tetragonal ZnBeTe₂ (I-42d); r²SCAN; V/N 25.4 Å3/atom